First-principles data

With RPBE//r²SCAN+rVV10, we obtain for the reaction Si-H* + Sn(NMe2)4 → Si-Sn(NMe2)3* + HNMe2 (ligand exchange on a hydrogen-ended surface) on Si0.5Ge0.5(100)-(2×1), with one H on each dimer atom (1.22 nm² cell) (remark: not checked against measurements; one random arrangement of the alloy; the saddle may be that of another motion) a forward reaction barrier from the adsorbed state of 0.34 eV, a saddle-point energy relative to the separated reactants of 1.02 eV and a barrier for the back reaction of the adsorbed products of 0.01 eV.
Calculations on a vacant As site close to the coherent, pseudomorphic In0.5Ga0.5P/GaAs(001) interface (7.7 Å into the GaAs from interface 1, at a site bonded to 4 Ga) with HISS (remark: one site in one model; the defect moves or rebonds away from this site; not converged with the cell's size; the same calculation in HSE06 missed its lab check) yield a (-1/-3) charge transition level above the VBM of GaAs of 1.03 eV.